compound; symmetry; case; method; ionization energy [eV]
Ba3CoO5; P4/ncc; (100) surface; r²SCAN+rVV10; 3.5
Al₂BaSi₄S₁₂ (110) surface; P4/mcc; -; r²SCAN+rVV10; 5.4
Mg₂SrN₂ (011̄1) surface; P3̄m1; -; DFT-r2SCAN; 3.0
ZnLi₂Se₂ (010) surface; Pmn2₁; -; r²SCAN+rVV10; 5.1
NbTl₃S₄ (110) surface; I4̄3m; -; r²SCAN+rVV10; 5.6
ThAlY₂N₄H (112) surface; I4/mcm; -; DFT-r2SCAN; 4.4
VP₂O₇ (001) surface; P1̄; -; DFT-r2SCAN; 8.0
ReK₂O₄ (001) surface; I4/mmm; -; DFT-r2SCAN; 1.5
RhSF (001) surface; P4₂/mmc; -; DFT-r2SCAN; 4.9
Pd₂CsTe₃ (0001) surface; R3̄m; -; DFT-r2SCAN; 3.2
Tl₃VO₄ (thallium(I) orthovanadate); P6₃; (101̄0) surface plane; r²SCAN+rVV10; 5.6
GeTeS (100) surface; P2₁/c; -; r²SCAN+rVV10; 5.7
TiO₅Se (001) surface; P4/n; -; r²SCAN+U+rVV10; 9.4
CsLuO2; R-3m; (0001) surface; r²SCAN+rVV10; 1.8
RbLaTa2O7; P4/mmm; (001) surface; DFT-r2SCAN; 4.7
Ni(NO₃)₂ (nickelous nitrate); R3̄; (0001) surface plane; r²SCAN+U+rVV10; 7.4
TlBiS2; P63/mmc; (0001) surface; DFT-r2SCAN; 4.5
GeS₂ (germanium disulphide); R3̄m; (0001) surface plane; r²SCAN+rVV10; 5.0
Sr₄GeTe₂ (110) surface; Pbam; -; r²SCAN+rVV10; 3.1
ScH₂Br (0001) surface; R3̄m; -; DFT-r2SCAN; 4.4
CsNaCa6Si2As2; P2/m; (001) surface; DFT-r2SCAN; 1.6
ThB₄O₈ (310) surface; C2/c; -; DFT-r2SCAN; 7.1
Al₂CuPN₄ (210) surface; Pnma; -; DFT-r2SCAN; 4.4
chalcopyrite zinc germanium diphosphide (110) surface; -; -; DFT-r2SCAN; 5.5
Sn₂Sr₃O₇ (100) surface; Cmcm; -; DFT-r2SCAN; 4.5
KNaTlGaF6; P42/mmc; (112) surface; DFT-r2SCAN; 7.1
ZrLa₂O₅ (210) surface; Pnma; -; DFT-r2SCAN; 6.0
InPa2O6; P-3m1; (0001) surface; r²SCAN+rVV10; 5.7
CdCaO₂ (110) surface; P4/mmm; -; DFT-r2SCAN; 4.2
Cu₅CsO₃ (0001) surface; P3̄m1; -; r²SCAN+U+rVV10; 2.3
AlScCa₃SiS₈ (201̄) surface; P2₁/c; -; DFT-r2SCAN; 6.0
Ta₃TiO₆ (101̄1) surface; R3̄; -; DFT-r2SCAN; 4.4